DFT results

1. TiB in Pnma, (110) top surface, current along [001], single crystal with fully diffuse surfaces: r²SCAN + a Boltzmann size-effect model (remark: not checked against measurements; its bulk resistivity comes from a calculation that missed its lab check) thin-film resistivity at 295 K (5 nm thick) 41.6 μΩ cm, thin-film resistivity at 295 K (10 nm thick) 31.5 μΩ cm, thin-film resistivity at 295 K (20 nm thick) 26.4 μΩ cm
2. Pca2₁ Hf<sub>0.5</sub>Zr<sub>0.5</sub>O<sub>2</sub> with La on 12.5% and W on 6.25% of the cation sites, unstressed, disorder represented by a single Hf<sub>13</sub>Zr<sub>13</sub>La<sub>4</sub>W<sub>2</sub>O<sub>64</sub> quasirandom cell: GGA-PBEsol mean static permittivity (at fixed strain) 29.5, static permittivity along the long axis a (at fixed strain) 23.4, static permittivity along b (at fixed strain) 34.2, static permittivity along the polar axis c (at fixed strain) 30.9